Relaxed structures from a DFT study of Fe on Al's site in Ga3AlAs4 (P-43m)

They can include metastable forms and reference structures, such as a clean host or a free molecule. Learned potentials proposed many of the starting structures, and made any amorphous part.

A periodic cell (Al11As48FeGa36, atomic moments summing to 4.3 μB), relaxed in r2SCAN:
96
Lattice="5.6712 11.3425 5.6712 5.6712 5.6712 -11.3425 -5.6712 11.3425 -5.6712" pbc="T T T"
Ga -0.003 14.181 -14.18
As 4.254 12.758 -12.758
As 1.414 15.596 -12.754
Fe 5.669 5.673 -11.342
Ga 2.841 8.501 -11.34
Al 0.003 11.34 -11.342
Ga 2.837 14.178 -11.34
Al -0.002 17.013 -11.341
Ga 2.838 19.85 -11.339
As 4.257 9.925 -9.925
As 1.416 12.757 -9.926
As -1.419 15.595 -9.928
As 4.257 15.598 -9.925
As 1.416 18.43 -9.925
As 7.091 18.43 -9.921
As 4.255 21.271 -9.923
As 7.085 24.101 -9.926
Ga 5.674 8.5 -8.509
Ga 2.836 11.34 -8.506
Ga -0.003 14.176 -8.509
Ga 5.673 14.177 -8.505
Ga 2.835 17.012 -8.505
Ga 5.672 19.849 -8.505
Ga 2.834 22.684 -8.503
As 4.254 7.086 -7.088
As 1.414 9.924 -7.089
As 7.088 9.923 -7.087
As -1.418 12.757 -7.087
As 4.255 12.758 -7.087
As 1.413 15.596 -7.088
As 7.086 15.596 -7.083
As 4.254 18.429 -7.088
As 9.938 18.415 -7.074
As 1.414 21.265 -7.086
As 7.091 21.265 -7.087
As 4.256 24.099 -7.086
Al -0.001 5.668 -5.666
Ga -2.839 8.51 -5.672
Ga 2.833 8.505 -5.673
Al 0 11.342 -5.672
Al 5.671 11.341 -5.672
Ga -2.839 14.171 -5.666
Ga 2.833 14.177 -5.672
Ga 8.512 14.181 -5.666
Al -0.002 17.012 -5.671
Al 5.671 17.013 -5.67
Ga 2.835 19.848 -5.67
As 1.415 7.086 -4.254
As -1.413 9.925 -4.257
As 4.254 9.925 -4.258
As -4.269 12.74 -4.267
As 1.415 12.758 -4.254
As 7.087 12.757 -4.254
As -1.417 15.595 -4.253
As 4.256 15.595 -4.255
As 9.944 15.612 -4.27
As 1.415 18.429 -4.254
As 7.089 18.427 -4.252
As 4.255 21.269 -4.255
Ga 0.001 2.83 -2.829
Ga -2.837 5.671 -2.836
Ga 2.835 5.669 -2.834
Ga 0.001 8.506 -2.833
Ga 5.669 8.506 -2.837
Ga -2.839 11.336 -2.838
Ga 2.836 11.341 -2.835
Ga 0.002 14.178 -2.832
Ga 5.671 14.177 -2.835
Ga -2.835 17.011 -2.834
Ga 2.838 17.013 -2.836
Ga 8.512 17.008 -2.838
Ga 5.669 19.847 -2.837
Ga 0.004 19.853 -2.829
Ga 2.831 22.679 -2.829
As 1.417 4.253 -1.413
As 4.254 7.086 -1.415
As 1.416 9.927 -1.413
As -1.419 12.758 -1.417
As 4.253 12.758 -1.416
As 1.419 15.599 -1.415
As 7.086 15.598 -1.415
As -1.417 18.431 -1.415
As 4.255 18.428 -1.413
As 1.399 21.284 -1.396
Al 0 5.671 0.001
Ga 2.837 8.506 0.003
Al 0.001 11.343 0.002
Al 5.672 11.342 0.001
Ga 2.836 14.178 0.002
Ga 8.504 14.175 -0.001
Al -0.001 17.013 0
As 1.417 7.086 1.418
As 4.259 9.925 1.416
As 7.088 12.755 1.42
As 4.253 15.594 1.421
Ga 2.839 11.338 2.841

A periodic cell (Al5As24FeGa18, charge +1, net moment 4 μB), relaxed in HSE06 with forces of up to 0.11 eV/Å left:
48
Lattice="-5.6712 -5.6712 5.6712 -5.6712 5.6712 5.6712 -5.6712 0 -11.3425" pbc="T T T"
As -7.106 1.431 -7.077
Ga -8.508 -2.858 -5.696
Al -5.692 -0.004 -5.671
Ga -8.503 2.874 -5.653
As -7.106 -1.437 -4.26
As -9.922 1.435 -4.267
As -4.277 1.42 -4.266
As -9.928 -4.311 -4.235
Ga -2.875 -0.012 -2.872
Ga -11.357 -2.853 -2.834
Ga -8.513 -0.003 -2.846
Ga -5.672 2.833 -2.83
Ga -11.297 2.869 -2.841
As -9.921 -1.43 -1.425
As -4.277 -1.404 -1.427
As -15.583 -1.349 -1.421
As -12.749 1.432 -1.443
As -7.095 1.406 -1.421
As -9.916 4.27 -1.403
Ga -8.511 -2.846 -0.002
Al -11.328 0.008 -0.012
Al -5.687 0.001 0.011
Ga -8.503 2.826 -0.001
As -12.738 -1.403 1.42
As -7.097 -1.434 1.425
As -1.44 -1.349 1.441
As -9.915 1.409 1.419
As -4.273 1.432 1.43
As -7.092 4.273 1.405
Ga -5.665 -2.858 2.835
Ga -8.503 -0.002 2.844
Ga -11.342 2.829 2.825
Ga -5.698 2.872 2.833
Ga -14.137 -0.015 2.866
Ga -2.885 0.029 2.878
As -7.108 -4.309 4.255
As -9.918 -1.425 4.258
As -4.279 -1.437 4.27
As -12.743 1.423 4.262
As -7.083 1.438 4.258
Ga -8.503 2.875 5.636
Ga -8.515 -2.85 5.682
Al -11.324 0.006 5.669
Al -5.673 0.016 5.672
Fe -5.674 5.667 5.67
As -7.069 -1.435 7.066
As -9.904 1.435 7.086
Ga -8.46 0.01 8.462

A periodic cell (Al5As24FeGa18, net moment 5 μB), relaxed in HSE06:
48
Lattice="-5.6712 -5.6712 5.6712 -5.6712 5.6712 5.6712 -5.6712 0 -11.3425" pbc="T T T"
As -7.086 1.416 -7.093
Ga -8.505 -2.831 -5.673
Al -5.67 0.003 -5.676
Ga -8.508 2.837 -5.678
As -9.932 -4.252 -4.259
As -7.084 -1.411 -4.257
As -9.923 1.422 -4.255
Ga -11.343 -2.829 -2.835
Ga -5.671 -2.832 -2.836
Ga -8.507 0.001 -2.837
Ga -2.837 0.006 -2.838
Ga -11.343 2.837 -2.837
As -7.087 -4.251 -1.417
As -9.926 -1.41 -1.412
As -4.253 -1.414 -1.418
As -12.763 1.417 -1.417
As -7.088 1.419 -1.42
As -9.925 4.257 -1.42
Ga -8.508 -2.834 -0.002
Al -11.347 0.004 0.002
Al -5.67 0.004 -0.003
Ga -8.507 2.838 -0.002
As -9.928 -4.251 1.414
As -12.763 -1.415 1.416
As -7.09 -1.411 1.411
As -1.415 -1.41 1.412
As -9.926 1.419 1.416
As -4.253 1.417 1.414
As -7.09 4.257 1.418
Ga -11.345 -2.832 2.833
Ga -5.672 -2.83 2.833
Ga -14.179 0.006 2.834
Ga -8.509 0.001 2.834
Ga -2.84 -0.003 2.837
Ga -5.671 2.837 2.834
As -7.083 -4.253 4.258
As -9.932 -1.41 4.254
As -4.26 -1.416 4.259
As -7.09 1.421 4.252
Fe -5.675 -5.667 5.673
Ga -8.51 -2.83 5.668
Al -11.346 0.004 5.675
Al -5.672 0.008 5.671
Ga -8.508 2.836 5.672
As -7.085 -1.415 7.082
As -9.928 1.416 7.093
Ga -8.505 -0.003 8.503
As -9.934 -1.405 9.933

A periodic cell (Al5As24FeGa18, charge -1, net moment 4 μB), relaxed in HSE06:
48
Lattice="-5.6712 -5.6712 5.6712 -5.6712 5.6712 5.6712 -5.6712 0 -11.3425" pbc="T T T"
As -7.074 1.405 -7.109
Al -5.661 0.005 -5.688
Ga -8.51 2.825 -5.711
Ga -8.512 -2.829 -5.648
As -9.926 -4.239 -4.257
As -7.072 -1.397 -4.256
As -9.927 1.426 -4.254
Ga -11.317 -2.83 -2.842
Ga -5.668 -2.822 -2.831
Ga -8.51 0.007 -2.84
Ga -2.825 0.028 -2.829
Ga -11.381 2.827 -2.837
As -7.084 -4.247 -1.412
As -9.93 -1.394 -1.403
As -4.237 -1.418 -1.416
As -12.776 1.405 -1.402
As -7.087 1.424 -1.42
As -9.927 4.25 -1.433
Ga -8.508 -2.823 -0.002
Al -11.358 0.005 0.014
Al -5.66 0.006 -0.014
Ga -8.508 2.849 -0.002
As -9.931 -4.247 1.41
As -12.779 -1.42 1.414
As -7.087 -1.395 1.401
As -9.927 1.425 1.417
As -4.238 1.406 1.399
As -7.087 4.249 1.431
Ga -11.348 -2.822 2.828
Ga -5.697 -2.83 2.839
Ga -14.19 0.028 2.825
Ga -8.506 0.008 2.837
Ga -2.828 -0.033 2.824
Ga -5.633 2.827 2.835
As -7.088 -4.239 4.254
As -9.943 -1.397 4.254
As -4.262 -1.417 4.261
As -7.088 1.426 4.252
As -4.262 4.245 4.262
Ga -8.503 -2.829 5.643
Fe -5.674 -5.664 5.673
Al -11.354 0.005 5.686
Al -5.673 0.005 5.671
Ga -8.508 2.825 5.706
As -7.083 -1.417 7.081
As -9.941 1.404 7.106
As -7.085 4.242 7.081
Ga -8.517 -0.033 8.516

A periodic cell (Al5As24FeGa18, charge -2, net moment 3 μB), relaxed in HSE06:
48
Lattice="-5.6712 -5.6712 5.6712 -5.6712 5.6712 5.6712 -5.6712 0 -11.3425" pbc="T T T"
As -7.078 1.406 -7.115
Al -5.665 0.006 -5.699
Ga -8.524 2.839 -5.737
Ga -8.534 -2.851 -5.627
As -9.961 -4.284 -4.288
As -7.075 -1.395 -4.261
As -9.932 1.434 -4.256
Ga -11.299 -2.851 -2.863
Ga -5.671 -2.814 -2.822
Ga -8.517 0.01 -2.845
Ga -2.812 0.054 -2.821
Ga -11.41 2.839 -2.849
As -7.082 -4.248 -1.402
As -9.938 -1.39 -1.402
As -4.227 -1.417 -1.417
As -12.782 1.403 -1.402
As -7.089 1.429 -1.424
As -9.926 4.25 -1.441
Ga -8.507 -2.813 -0.002
Al -11.366 0.008 0.018
Al -5.653 0.008 -0.02
Fe -0.002 0 -0.001
Ga -8.51 2.856 -0.001
As -9.933 -4.247 1.399
As -12.787 -1.42 1.416
As -7.078 -1.389 1.402
As -9.929 1.427 1.424
As -4.234 1.401 1.398
As -7.089 4.247 1.437
Ga -11.345 -2.816 2.821
Ga -2.821 -0.059 2.816
Ga -8.501 0.011 2.844
Ga -14.203 0.055 2.815
Ga -5.604 2.839 2.846
Ga -5.717 -2.852 2.859
As -7.055 -4.285 4.285
As -9.943 -1.395 4.261
As -4.265 -1.425 4.264
As -7.082 1.433 4.254
As -4.288 4.283 4.287
Ga -8.482 -2.852 5.622
Al -11.351 0.008 5.7
Al -5.671 -0.001 5.67
Ga -8.492 2.838 5.732
As -7.078 -1.424 7.074
As -9.934 1.406 7.114
As -7.058 4.281 7.055
Ga -8.523 -0.061 8.524

A periodic cell (Al5As24FeGa18, charge +3, net moment 2 μB), relaxed in HSE06:
48
Lattice="-5.6712 -5.6712 5.6712 -5.6712 5.6712 5.6712 -5.6712 0 -11.3425" pbc="T T T"
As -7.093 1.43 -7.073
Ga -8.481 -2.818 -5.722
Al -5.677 -0.003 -5.654
Ga -8.5 2.846 -5.615
As -9.919 -4.282 -4.266
As -7.097 -1.427 -4.253
As -9.916 1.412 -4.253
Ga -2.874 -0.044 -2.86
Ga -11.385 -2.83 -2.829
Ga -8.493 -0.012 -2.827
Ga -5.668 2.819 -2.826
Ga -11.265 2.855 -2.838
As -7.09 -4.244 -1.429
As -15.595 -1.373 -1.4
As -9.908 -1.437 -1.431
As -4.286 -1.404 -1.417
As -12.743 1.437 -1.438
As -7.088 1.417 -1.415
As -9.919 4.277 -1.399
Ga -8.507 -2.855 -0.003
Al -11.322 0 -0.021
Al -5.695 0.001 0.019
Fe -0.008 0.005 0.007
Ga -8.507 2.818 -0.004
As -9.926 -4.244 1.419
As -12.727 -1.406 1.413
As -7.102 -1.437 1.427
As -1.436 -1.388 1.415
As -9.92 1.417 1.413
As -4.273 1.439 1.437
As -7.095 4.278 1.399
Ga -5.633 -2.83 2.824
Ga -8.52 -0.016 2.824
Ga -11.345 2.818 2.821
Ga -5.748 2.855 2.833
Ga -14.14 -0.05 2.854
Ga -2.86 0.056 2.859
As -9.919 -1.426 4.249
As -7.097 -4.282 4.267
As -4.26 -1.415 4.253
As -7.099 1.412 4.25
Al -11.338 -0.002 5.648
Ga -8.514 2.846 5.61
Ga -8.531 -2.819 5.714
Al -5.672 0.015 5.671
As -7.088 -1.41 7.089
As -9.925 1.427 7.077
Ga -8.483 0.057 8.481

A periodic cell (Al5As24FeGa18, charge -3, net moment 2 μB), relaxed in HSE06:
48
Lattice="-5.6712 -5.6712 5.6712 -5.6712 5.6712 5.6712 -5.6712 0 -11.3425" pbc="T T T"
As -7.079 1.402 -7.105
As -9.956 4.275 -7.055
Al -5.664 0.006 -5.679
Ga -8.525 2.831 -5.732
Ga -8.54 -2.862 -5.632
As -9.96 -4.301 -4.292
As -7.088 -1.393 -4.26
As -9.941 1.429 -4.259
Ga -11.299 -2.868 -2.869
Ga -5.665 -2.79 -2.827
Ga -8.512 0.018 -2.842
Ga -2.815 0.045 -2.824
Ga -11.41 2.837 -2.848
As -7.083 -4.236 -1.412
As -9.938 -1.388 -1.417
As -4.231 -1.407 -1.404
As -12.775 1.401 -1.4
As -7.082 1.432 -1.42
As -9.938 4.259 -1.433
Ga -8.506 -2.786 -0.003
Al -11.35 0.004 0.015
Al -5.666 0.004 -0.015
Ga -8.508 2.873 -0.005
As -9.927 -4.238 1.404
As -12.782 -1.409 1.404
As -7.076 -1.388 1.417
As -9.928 1.434 1.417
As -4.239 1.402 1.4
As -7.081 4.255 1.431
Ga -11.347 -2.794 2.821
Ga -2.817 -0.052 2.813
Ga -14.198 0.043 2.82
Ga -8.506 0.016 2.838
Ga -5.607 2.835 2.847
Ga -5.716 -2.869 2.867
As -7.054 -4.301 4.292
As -9.932 -1.393 4.26
As -4.265 -1.427 4.261
As -7.081 1.43 4.258
Ga -8.475 -2.861 5.625
Al -11.356 0.007 5.68
Al -5.675 -0.006 5.67
Ga -8.494 2.829 5.731
Fe -5.671 5.657 5.671
As -7.078 -1.428 7.079
As -9.94 1.402 7.106
As -7.059 4.274 7.051
Ga -8.526 -0.05 8.527

A periodic cell (Al5As24FeGa18, charge +2, net moment 3 μB), relaxed in HSE06 with forces of up to 0.16 eV/Å left:
48
Lattice="-5.6712 -5.6712 5.6712 -5.6712 5.6712 5.6712 -5.6712 0 -11.3425" pbc="T T T"
As -7.095 1.428 -7.077
Ga -8.487 -2.834 -5.721
Al -5.68 -0.004 -5.663
Ga -8.491 2.852 -5.647
As -9.932 -4.282 -4.273
As -7.102 -1.432 -4.261
As -9.915 1.43 -4.265
As -4.257 1.419 -4.248
Ga -2.873 -0.045 -2.852
Ga -11.282 2.864 -2.851
Ga -11.379 -2.848 -2.841
Ga -8.503 -0.007 -2.837
Ga -5.67 2.83 -2.827
As -12.748 1.439 -1.456
As -7.092 -4.248 -1.429
As -9.918 -1.436 -1.432
As -4.289 -1.412 -1.416
As -15.574 -1.338 -1.403
As -7.088 1.408 -1.415
As -9.919 4.272 -1.405
Ga -8.511 -2.852 -0.002
Al -11.329 0.011 -0.027
Al -5.687 0.002 0.025
Ga -8.504 2.819 -0.002
As -12.727 -1.41 1.407
As -7.098 -1.442 1.436
As -1.45 -1.336 1.417
As -9.922 1.41 1.414
As -4.275 1.436 1.444
As -7.089 4.274 1.408
Ga -5.638 -2.853 2.841
Ga -14.141 -0.048 2.845
Ga -8.514 -0.007 2.836
Ga -11.345 2.827 2.822
Ga -5.714 2.862 2.842
Ga -2.879 0.037 2.877
As -7.103 -4.285 4.296
As -9.924 -1.421 4.259
As -4.274 -1.419 4.266
As -7.09 1.431 4.258
Ga -8.514 2.856 5.629
Ga -8.536 -2.828 5.709
Al -11.337 0.007 5.661
Al -5.673 0.018 5.672
Fe -5.671 5.645 5.669
As -7.074 -1.417 7.072
As -9.913 1.431 7.084
Ga -8.464 0.021 8.462

A periodic cell (Al5As24FeGa18, charge +1, net moment 2 μB), relaxed in HSE06:
48
Lattice="-5.6712 -5.6712 5.6712 -5.6712 5.6712 5.6712 -5.6712 0 -11.3425" pbc="T T T"
As -7.081 1.399 -7.092
Ga -8.487 -2.83 -5.713
Al -5.66 -0.005 -5.669
Ga -8.476 2.837 -5.683
As -9.906 -4.255 -4.271
As -7.096 -1.419 -4.267
As -9.91 1.433 -4.274
As -4.248 1.417 -4.244
Ga -11.375 -2.852 -2.855
Ga -14.147 -0.002 -2.85
Ga -11.301 2.87 -2.868
Ga -8.505 0.004 -2.844
Ga -2.859 -0.031 -2.826
As -12.741 1.438 -1.453
As -7.106 -4.247 -1.431
As -15.547 -1.382 -1.393
As -9.923 -1.43 -1.441
As -4.289 -1.425 -1.415
As -7.081 1.409 -1.412
As -9.912 4.262 -1.413
Ga -8.515 -2.839 -0.002
Al -11.335 0.006 -0.022
Al -5.682 -0.003 0.023
Ga -8.497 2.828 0.002
As -12.732 -1.423 1.406
As -7.098 -1.438 1.443
As -1.461 -1.371 1.408
As -9.926 1.415 1.408
As -4.281 1.436 1.441
As -7.088 4.272 1.423
Ga -11.336 -2.835 2.844
Ga -14.157 -0.038 2.825
Ga -8.512 0.007 2.841
Ga -2.866 0.016 2.847
Ga -11.353 2.83 2.822
Ga -5.647 -2.857 2.859
Ga -5.69 2.87 2.865
As -7.138 -4.248 4.297
As -9.931 -1.403 4.264
As -4.266 -1.409 4.264
As -7.096 1.434 4.267
Fe -5.669 5.651 5.648
Ga -8.546 -2.815 5.701
Al -11.357 0.011 5.665
Al -5.673 0.019 5.673
Ga -8.527 2.848 5.662
As -7.081 -1.409 7.071
As -9.925 1.407 7.099

A periodic cell (Al5As24FeGa18, charge +1, net moment 4 μB), relaxed in HSE06:
48
Lattice="-5.6712 -5.6712 5.6712 -5.6712 5.6712 5.6712 -5.6712 0 -11.3425" pbc="T T T"
As -7.08 1.417 -7.1
Ga -8.482 -2.811 -5.711
Al -5.663 0.001 -5.678
Ga -8.494 2.823 -5.675
As -9.919 -4.222 -4.29
As -7.079 -1.41 -4.261
As -9.923 1.424 -4.259
Ga -11.359 -2.833 -2.846
Ga -8.504 -0.002 -2.842
Ga -2.843 -0.015 -2.813
Ga -11.33 2.834 -2.844
Ga -5.673 2.832 -2.833
As -7.099 -4.252 -1.433
As -15.589 -1.4 -1.392
As -9.92 -1.413 -1.42
As -4.266 -1.424 -1.404
As -12.758 1.415 -1.429
As -7.089 1.417 -1.414
As -9.923 4.258 -1.425
Ga -8.509 -2.841 -0.004
Al -11.339 0.008 -0.007
Al -5.672 0.008 0.009
Ga -8.507 2.829 0.001
As -9.922 -4.251 1.424
As -12.746 -1.422 1.405
As -7.097 -1.41 1.412
As -1.415 -1.407 1.396
As -9.924 1.416 1.417
As -4.252 1.421 1.431
As -7.097 4.262 1.432
Ga -5.66 -2.824 2.834
Ga -14.177 -0.028 2.813
Ga -8.51 -0.002 2.84
Ga -2.831 -0.005 2.832
Ga -11.342 2.836 2.831
Ga -5.684 2.837 2.845
As -7.083 -4.223 4.287
As -9.942 -1.406 4.258
As -4.262 -1.4 4.251
As -7.094 1.427 4.261
Ga -8.532 -2.815 5.69
Al -11.361 0.001 5.677
Al -5.676 0.007 5.674
Ga -8.519 2.825 5.678
Fe -5.673 5.661 5.665
As -7.092 -1.406 7.09
As -9.945 1.414 7.097
Ga -8.507 0.004 8.502

A periodic cell (Al5As24FeGa18, net moment 5 μB), relaxed in DD-RSH-CAM:
48
Lattice="-5.6712 -5.6712 5.6712 -5.6712 5.6712 5.6712 -5.6712 0 -11.3425" pbc="T T T"
As -7.081 1.412 -7.092
Ga -8.498 -2.824 -5.672
Al -5.668 0.003 -5.677
Ga -8.501 2.829 -5.676
As -7.077 -1.405 -4.256
As -9.925 1.418 -4.256
As -4.263 1.421 -4.263
As -9.915 -4.237 -4.243
Ga -11.341 -2.822 -2.828
Ga -5.67 -2.833 -2.837
Ga -8.506 0.001 -2.836
Ga -2.845 0.005 -2.845
Ga -11.343 2.83 -2.83
As -9.926 -1.403 -1.406
As -4.256 -1.411 -1.417
As -12.761 1.412 -1.41
As -7.086 1.417 -1.417
As -9.926 4.258 -1.417
Ga -8.508 -2.834 -0.002
Al -11.347 0.004 0.005
Al -5.671 0.004 -0.006
Ga -8.508 2.837 -0.002
As -12.76 -1.413 1.414
As -7.089 -1.404 1.405
As -1.43 -1.425 1.426
As -9.928 1.417 1.414
As -4.255 1.412 1.408
As -7.089 4.258 1.415
Ga -11.345 -2.832 2.834
Ga -5.674 -2.823 2.826
Ga -14.171 0.005 2.842
Ga -8.51 0.001 2.833
Ga -2.847 -0.002 2.844
Ga -5.671 2.83 2.827
As -7.1 -4.238 4.242
As -9.938 -1.404 4.254
As -4.265 -1.414 4.264
As -12.752 1.42 4.26
As -7.089 1.418 4.253
Fe -5.674 -5.665 5.673
Ga -8.517 -2.824 5.667
Al -11.348 0.003 5.676
Al -5.672 0.01 5.671
Ga -8.515 2.829 5.671
As -7.079 -1.414 7.077
As -9.934 1.411 7.091
Ga -8.498 -0.002 8.496
As -9.918 -1.422 9.916

A periodic cell (Al5As24FeGa18, charge -1, net moment 4 μB), relaxed in DD-RSH-CAM:
48
Lattice="-5.6712 -5.6712 5.6712 -5.6712 5.6712 5.6712 -5.6712 0 -11.3425" pbc="T T T"
As -7.069 1.399 -7.109
Al -5.659 0.003 -5.691
Ga -8.501 2.817 -5.71
Ga -8.502 -2.82 -5.646
As -7.064 -1.39 -4.255
As -9.928 1.423 -4.255
As -9.903 -4.217 -4.233
Ga -11.315 -2.821 -2.833
Ga -5.667 -2.823 -2.831
Ga -8.509 0.008 -2.839
Ga -2.835 0.028 -2.839
Ga -11.38 2.818 -2.828
As -7.076 -4.247 -1.404
As -9.929 -1.386 -1.394
As -4.24 -1.417 -1.416
As -12.775 1.399 -1.395
As -7.085 1.422 -1.417
As -9.927 4.25 -1.431
Ga -8.508 -2.823 -0.002
Al -11.359 0.005 0.019
Al -5.659 0.005 -0.019
Ga -8.508 2.846 -0.002
As -9.938 -4.247 1.402
As -12.777 -1.419 1.414
As -7.087 -1.387 1.393
As -9.93 1.422 1.415
As -4.239 1.4 1.392
As -7.088 4.249 1.429
Ga -11.349 -2.823 2.829
Ga -5.699 -2.821 2.829
Ga -14.18 0.029 2.836
Ga -8.507 0.008 2.836
Ga -2.837 -0.034 2.832
Ga -5.634 2.819 2.826
As -7.111 -4.218 4.23
As -4.24 4.224 4.239
As -9.951 -1.389 4.253
As -4.269 -1.416 4.268
As -7.087 1.423 4.253
Ga -8.512 -2.82 5.641
Fe -5.674 -5.663 5.673
Al -11.357 0.003 5.689
Al -5.673 0.008 5.671
Ga -8.517 2.817 5.704
As -7.075 -1.417 7.074
As -9.946 1.399 7.106
As -7.108 4.22 7.103
Ga -8.508 -0.034 8.508

A periodic cell (Al5As24FeGa18, charge -2, net moment 3 μB), relaxed in DD-RSH-CAM:
48
Lattice="-5.6712 -5.6712 5.6712 -5.6712 5.6712 5.6712 -5.6712 0 -11.3425" pbc="T T T"
As -7.086 1.398 -7.115
Al -5.674 0.01 -5.707
Ga -8.5 2.838 -5.711
Ga -8.503 -2.825 -5.645
As -7.063 -1.388 -4.263
As -9.936 1.435 -4.267
As -4.278 1.414 -4.283
As -9.896 -4.233 -4.228
Ga -8.521 0.014 -2.852
Ga -11.316 -2.827 -2.836
Ga -5.679 -2.84 -2.828
Ga -14.167 -0.05 -2.837
Ga -2.838 0.036 -2.845
Ga -11.377 2.837 -2.828
Ga -5.669 2.831 -2.843
As -9.934 -1.388 -1.395
As -4.246 -1.419 -1.425
As -12.765 1.397 -1.397
As -7.086 1.416 -1.424
As -9.922 4.25 -1.421
Ga -8.511 -2.835 0
Al -11.36 0.006 0.02
Al -5.654 0.008 -0.019
Ga -8.508 2.824 -0.002
As -12.77 -1.42 1.423
As -7.081 -1.389 1.391
As -1.437 -1.429 1.434
As -9.933 1.42 1.425
As -4.245 1.4 1.396
As -7.095 4.249 1.419
Ga -5.694 -2.824 2.829
Ga -2.849 -0.054 2.834
Ga -14.176 0.036 2.844
Ga -8.495 0.015 2.847
Ga -5.637 2.838 2.825
As -7.112 -4.232 4.221
As -9.95 -1.389 4.259
As -4.279 -1.414 4.279
As -12.743 1.416 4.288
As -7.079 1.435 4.262
Ga -8.508 -2.826 5.637
Fe -5.675 -5.656 5.673
Al -11.345 0.006 5.703
Al -5.675 0.001 5.673
Ga -8.515 2.836 5.705
As -7.07 -1.418 7.067
As -9.93 1.396 7.106
As -9.911 -1.424 9.909

A periodic cell (Al5As24FeGa18, charge +3, net moment 2 μB), relaxed in DD-RSH-CAM:
48
Lattice="-5.6712 -5.6712 5.6712 -5.6712 5.6712 5.6712 -5.6712 0 -11.3425" pbc="T T T"
As -7.087 1.417 -7.075
Ga -8.482 -2.823 -5.706
Al -5.675 -0.003 -5.657
Ga -8.495 2.842 -5.628
As -7.089 -1.416 -4.256
As -9.921 1.414 -4.257
As -9.896 -4.262 -4.237
Ga -14.149 0.04 -2.863
Ga -2.876 -0.032 -2.864
Ga -11.371 -2.832 -2.826
Ga -8.496 -0.01 -2.83
Ga -5.669 2.823 -2.83
Ga -11.278 2.851 -2.831
As -7.082 -4.242 -1.419
As -15.569 -1.404 -1.43
As -9.914 -1.422 -1.421
As -4.285 -1.398 -1.415
As -12.74 1.426 -1.426
As -7.086 1.422 -1.415
As -9.922 4.281 -1.397
Ga -8.508 -2.854 -0.004
Al -11.32 0.002 -0.01
Al -5.697 0.001 0.009
Fe -0.007 0.003 0.004
Ga -8.505 2.822 -0.004
As -9.935 -4.243 1.41
As -12.729 -1.4 1.41
As -7.098 -1.424 1.418
As -1.458 -1.416 1.444
As -9.92 1.422 1.414
As -4.275 1.427 1.424
As -7.09 4.285 1.398
Ga -5.65 -2.834 2.823
Ga -8.516 -0.015 2.827
Ga -11.344 2.821 2.823
Ga -5.733 2.852 2.826
Ga -14.139 -0.038 2.858
Ga -2.868 0.04 2.861
As -7.122 -4.262 4.241
As -9.929 -1.413 4.252
As -4.273 -1.418 4.264
As -7.092 1.414 4.254
Ga -8.519 2.842 5.62
Ga -8.533 -2.822 5.697
Al -11.341 0.001 5.65
Al -5.673 0.014 5.673
As -7.078 -1.415 7.079
As -9.93 1.418 7.079

A periodic cell (Al5As24FeGa18, charge -3, net moment 2 μB), relaxed in DD-RSH-CAM:
48
Lattice="-5.6712 -5.6712 5.6712 -5.6712 5.6712 5.6712 -5.6712 0 -11.3425" pbc="T T T"
As -7.115 -1.434 -9.893
As -7.08 1.402 -7.114
Al -5.666 0.007 -5.703
Ga -8.505 2.829 -5.712
Ga -8.513 -2.835 -5.64
As -7.064 -1.386 -4.269
As -9.936 1.433 -4.262
As -4.279 1.42 -4.285
As -9.909 -4.244 -4.229
Ga -11.31 -2.83 -2.837
Ga -5.675 -2.819 -2.83
Ga -14.159 -0.04 -2.845
Ga -8.517 0.006 -2.85
Ga -2.844 0.037 -2.848
Ga -11.382 2.825 -2.824
As -9.937 -1.382 -1.39
As -4.241 -1.413 -1.419
As -12.769 1.394 -1.387
As -7.092 1.425 -1.427
As -9.927 4.256 -1.43
Ga -8.507 -2.82 -0.002
Al -11.354 0.005 0.031
Al -5.665 0.007 -0.031
Ga -8.508 2.85 -0.002
As -12.777 -1.415 1.419
As -7.079 -1.382 1.389
As -9.926 1.426 1.424
As -4.247 1.395 1.387
As -7.09 4.255 1.429
Ga -11.341 -2.821 2.827
Ga -5.7 -2.83 2.831
Ga -14.169 0.037 2.846
Ga -8.499 0.008 2.844
Ga -2.857 -0.04 2.841
Ga -5.633 2.827 2.822
As -7.102 -4.244 4.224
As -9.95 -1.387 4.265
As -4.283 -1.424 4.282
As -12.734 1.419 4.286
As -7.077 1.431 4.261
Ga -8.502 -2.836 5.633
Al -11.349 0.004 5.702
Al -5.673 0.005 5.672
Ga -8.512 2.827 5.705
Fe -5.676 5.659 5.675
As -7.063 -1.426 7.06
As -9.934 1.4 7.11
As -9.905 -1.427 9.894

A periodic cell (Al5As24FeGa18, charge +2, net moment 3 μB), relaxed in DD-RSH-CAM:
48
Lattice="-5.6712 -5.6712 5.6712 -5.6712 5.6712 5.6712 -5.6712 0 -11.3425" pbc="T T T"
As -7.084 1.417 -7.074
Ga -8.493 -2.837 -5.707
Al -5.676 -0.008 -5.669
Ga -8.493 2.846 -5.666
As -7.093 -1.423 -4.262
As -9.919 1.428 -4.269
As -4.266 1.418 -4.257
As -9.908 -4.246 -4.222
Ga -2.866 -0.035 -2.858
Ga -11.366 -2.837 -2.832
Ga -8.505 -0.006 -2.842
Ga -11.29 2.848 -2.838
Ga -5.673 2.833 -2.832
As -7.087 -4.245 -1.414
As -15.577 -1.378 -1.421
As -9.926 -1.412 -1.419
As -4.286 -1.412 -1.419
As -12.75 1.425 -1.434
As -7.082 1.408 -1.416
As -9.917 4.268 -1.399
Ga -8.517 -2.846 -0.001
Al -11.33 0.01 -0.007
Al -5.683 -0.004 0.009
Ga -8.497 2.821 -0.001
As -12.738 -1.405 1.406
As -7.097 -1.423 1.423
As -1.462 -1.392 1.449
As -9.922 1.417 1.411
As -4.276 1.423 1.42
As -7.082 4.273 1.408
Ga -5.649 -2.843 2.833
Ga -8.511 -0.004 2.839
Ga -11.345 2.823 2.824
Ga -5.69 2.849 2.83
Ga -14.146 -0.035 2.851
Ga -2.869 0.032 2.864
As -7.133 -4.251 4.247
As -9.93 -1.41 4.261
As -4.275 -1.41 4.269
As -7.083 1.431 4.257
Ga -8.514 2.846 5.635
Ga -8.527 -2.829 5.693
Al -11.342 0.003 5.66
Al -5.674 0.017 5.673
Fe -5.671 5.666 5.67
As -7.072 -1.409 7.07
As -9.926 1.418 7.086
Ga -8.473 0.007 8.473
